Within r²SCAN ΔSCF on r²SCAN+rVV10 geometries, a surface O atom (bonded to Ga, and to Mo of the adsorbate; 1.3 Å below the adsorbate-free surface's top heavy atom; one of 2 alike) beside the adsorbed product of the step O-H* + O-MoF5* → (O)2MoF4* + HF (earlier: MoF6 binds at O-H and loses F as HF) on amorphous InGaZnO4 surface with OH at an areal density of 6.9 nm⁻² (θ = 0.86 nm⁻²) (remark: its lab check passed, but had no case like this; one small patch, and a learned potential made the glass; the surface is metastable, as it has a lower form; the product may have lower forms) is found to have an O 1s initial-state shift vs. the substrate line of 1.67 eV.

Within r²SCAN ΔSCF on r²SCAN+rVV10 geometries, an O atom (in C4H10AlO; bonded to C and Al, and to La of the surface; accepting 2 H bonds from O) of the adsorbed product of the step O-H* + AlMe2(OiPr) → O-AlMe(OiPr)* + CH4 on hexagonal La2O3(0001) hydroxylated to 10.0 OH groups/nm² (θ = 0.83 nm⁻²) (remark: not checked against measurements; one of several forms of this termination; the surface is metastable, as it has a lower form; the product may have lower forms) is found to have an initial-state part of the O 1s shift (relative to O bonded to C and Al in gaseous AlMe2(OiPr)) of -0.62 eV.

Within r²SCAN ΔSCF on r²SCAN+rVV10 geometries, an O atom (in C4H10AlO3; bonded to H, O and Al; donating an H bond to O) of the adsorbed product of the step O-AlEt2* + O3 → O-AlEt(CH2CH2-OOOH)* (earlier: AlEt3 monomer binds at O-H and loses Et as C2H6) on α-Al2O3 (0001) (hydroxylated, bridging OH: 15.3 nm⁻²) (θ = 0.73 nm⁻²) (remark: not checked against measurements; the product may have lower forms) is found to have an O 1s XPS shift, initial-state part (ref. O bonded to O in O3 gas) of -2.00 eV.

An O atom (bonded to 2 Si of the surface) of reacted MeSO3H (split into CH4O2S (with no bond to the surface) and O (on Si)) on (OH + H)/Si(100)-(2×1) (one pair per dimer, all OH on one side of the row) (θ = 0.85 nm⁻²) was studied in r²SCAN ΔSCF on r²SCAN+rVV10 geometries (remark: not checked against measurements; the surface is metastable, as it has a lower form; other products may be lower), where its initial-state part of the O 1s shift (relative to O bonded to S in gaseous MeSO3H) equals -0.08 eV.

Within r²SCAN ΔSCF on r²SCAN+rVV10 geometries, an O atom (in C5H5MgO3; bonded to 2 O) of the adsorbed product of the step O-Mg(C5H5)* + O3 → O-Mg(C5H5O3)* (earlier: MgCp2 binds at O-H and loses Cp as CpH) on α-cristobalite SiO2 (101) with silanol number αOH = 4.9 nm⁻² (single silanols) (θ = 0.61 nm⁻²) (remark: not checked against measurements; the product may have lower forms) is found to have an initial-state part of the O 1s shift (relative to O bonded to 2 O in gaseous O3) of -5.39 eV.

Within r²SCAN ΔSCF on r²SCAN+rVV10 geometries, an O atom (bonded to H and O, and to Zn of the surface; donating an H bond to O; one of 2 alike) of intact adsorbed H2O2 on hydroxylated (0001) slab of wurtzite ZnO (bridging OH: 5.6 nm⁻²) (θ = 0.92 nm⁻²) (remark: not checked against measurements; the slab has an unscreened polarization field; at best metastable, as a reacted form is lower; a bond of the surface opens) is found to have an initial-state term of the O 1s core-level binding-energy shift relative to O with H and O neighbours in gaseous H2O2 of -2.10 eV.